Ag2GeTe2Se in Cmc21, interstitial H | the study of a defect (r²SCAN+rVV10, against HSE06's band edges) | formation energy of the defect with the Fermi level at mid-gap, under growth conditions that favour it 1.31 eV
monoclinic tin sesquioxide in P2₁/c, #14, H interstitial defect (Hᵢ) | the study of a defect (r²SCAN+rVV10, against HSE06's band edges) | formation energy of the defect with the Fermi level at mid-gap, under growth conditions that favour it 0.99 eV